When a free-standing 0.57 nm diameter [010] nanowire of Ni2Si (nickel silicide) (Pnma, No. 62) (9-atom Ni6Si3 repeat unit, axial transport at 300 K) is calculated with r²SCAN (remark: not checked against measurements; magnetic here, unlike the bulk, perhaps spuriously; functionals differ widely on its moments; another spin state competes), the ballistic conductance (Fermi level shifted by -0.2 eV) is 1.96 G₀, the ballistic conductance (Fermi level shifted by -0.1 eV) is 1.69 G₀, the ballistic conductance (Fermi level shifted by +0.1 eV) is 2.96 G₀ and the ballistic conductance (Fermi level shifted by +0.2 eV) is 2.09 G₀.
When a free-standing 0.47 nm diameter [100] nanowire of Os2Al3 intermetallic (I4/mmm, No. 139) (4-atom Al2Os2 repeat unit, axial transport at 300 K) is calculated with RPBE on rescaled r²SCAN geometries (remark: not checked against measurements; the relaxation wasn't fully converged), the ballistic conductance is 3.03 G₀, the ballistic conductance per cross-sectional area is 1.30 ×10¹⁵ S/m², the ratio to the bulk's ballistic conductance per area is 2.43, the ratio to the bulk's conductivity (at the same constant relaxation time) is 2.88 and the share of the ballistic conductance in the majority spin channel is 34 %.